Calculated properties

atomic oxygen incorporated interstitially just below the (111)-oriented Ir surface, O coverage of 1.7 atoms/nm², most favorable site at most 2.15 Å beneath the surface
functional: rev-vdW-DF2
smallest of the three oxygen vibration frequencies in the rigid-lattice approximation: 400 cm^-1
O local vibrational mode (LVM) frequency, middle of three, host frozen: 614 cm^-1
highest of the three O normal-mode frequencies in a rigid host: 615 cm^-1

interstitial O in the subsurface of Al/Sc-terminated Al3Sc(111), O coverage 10.3 atoms/nm² (9 per cell), most weakly bound atom at its most stable subsurface site within 2.15 Å of the surface, the rest staying adsorbed
functional: rev-vdW-DF2
remark: the layer reconstructs the surface, and other reconstructions may be lower
smallest of the three oxygen vibration frequencies in the rigid-lattice approximation: 358 cm^-1
O local vibrational mode (LVM) frequency, middle of three, host frozen: 449 cm^-1
highest of the three O normal-mode frequencies in a rigid host: 616 cm^-1